Within DFT (PBEsol), the (0001) surface of Mo3InTe3 (P63/m) (11.4 Å film) is found to have a calculated band-gap energy of 0.0 eV. When bulk Mo3InTe3 (P63/m) is measured, the band gap is 0 eV (a metal, no gap).